Simulation summary

| crystal | space group | case | theory | remark | ΔE vs. FM start [meV per Mn atom] |
|---|---|---|---|---|---|
| MnGe$_4$S$_5$ | I4 | spin-restricted | r2SCAN meta-GGA | doubtful: it includes the strain energy of another functional's geometry | 2747 |
| BiPd$_{12}$Mn$_2$Sb | I4/mmm | spin-restricted | WC | doubtful: it includes the strain energy of another functional's geometry | 1798 |
| Mn$_2$As$_2$O$_7$ | C2/m | spin-restricted | rSCAN | doubtful: it includes the strain energy of another functional's geometry | 2556 |
| MnGeSe$_4$ | P2/m | ferromagnetic (100) sheets with alternating magnetization | r2SCAN+rVV10 | doubtful: it includes the strain energy of another functional's geometry | 11.56 |
| InAlAu$_{10}$Mn$_2$ | I4/mmm | ferromagnetic (101) sheets with alternating magnetization | DFT-LDA | doubtful: it includes the strain energy of another functional's geometry | 30.61 |
| GaInMn$_2$La$_6$S$_{14}$ | P3 | ferromagnetic (0001) sheets with alternating magnetization | DFT-LDA | doubtful: it includes the strain energy of another functional's geometry | -150.1 |
| Mn$_2$BaPSb | I4mm | spin-restricted | DFT-LDA | doubtful: it includes the strain energy of another functional's geometry | 114.1 |
| Mn$_6$Ge$_2$P | P-62m | spin-restricted | AM05 | doubtful: it includes the strain energy of another functional's geometry | 168.6 |
| Sr3MnN3 | P63/m | spins alternating (0001) planes | mBEEF | doubtful: it includes the strain energy of another functional's geometry | -1.82 |
| Mn$_3$GeSn$_2$ | P6/mmm | spin-restricted | RPA@PBEsol | doubtful: it includes the strain energy of another functional's geometry | 281.9 |
| MnLaNP | P4/nmm | ferromagnetic (110) sheets with alternating magnetization | DFT-LDA | doubtful: it includes the strain energy of another functional's geometry | -47.89 |
| ZnMn2SnO6 | R3 | spins alternating (0001) planes | LC-ωPBE | doubtful: it includes the strain energy of another functional's geometry | -120.5 |
| MnHgNa$_2$Cl$_6$ | R3 | spin-restricted | PBEsol+U | doubtful: it includes the strain energy of another functional's geometry | 5109 |
| PtPdMnO$_6$ | P-31c | spin-restricted | r2SCAN meta-GGA | doubtful: it includes the strain energy of another functional's geometry | 2442 |
| AlPd$_3$Mn$_2$ | P4mm | spin-restricted | MS-PBEl | doubtful: it includes the strain energy of another functional's geometry | 1436 |
| AlMnLa$_3$S$_7$ | P6$_3$ | spin-restricted | HSE06 hybrid DFT | doubtful: it includes the strain energy of another functional's geometry | 2974 |
| Pt$_9$MnHf$_2$ | P4/mmm | ferromagnetic (100) sheets with alternating magnetization | HSE06 hybrid DFT | doubtful: it includes the strain energy of another functional's geometry | 56.69 |
| LaMnSiN | P4/nmm | no spin | DFT-LDA | doubtful: it includes the strain energy of another functional's geometry | 62.37 |
| MnAg6Pt2 | Immm | no spin | vdW-DF2 | doubtful: it includes the strain energy of another functional's geometry | 2173 |
| Ga$_5$Mn$_2$Hf | I4/mmm | spin-restricted | BEEF-vdW | doubtful: it includes the strain energy of another functional's geometry | 626.5 |
| MnGe | P6/mmm | ferromagnetic (0001) sheets with alternating magnetization | AM05 | doubtful: it includes the strain energy of another functional's geometry | 23.01 |
| Pd$_{11}$Mn | Immm | ferromagnetic (001) sheets with alternating magnetization | DFT (PBEsol) | doubtful | -18.28 |
| Pd$_4$MnSc$_5$ | P4/mmm | ferromagnetic (001) sheets with alternating magnetization | MS0 | doubtful: it includes the strain energy of another functional's geometry | -37.50 |
| MnNa$_2$TeO$_6$ | R3 | spin-restricted | r2SCAN meta-GGA | - | 2474 |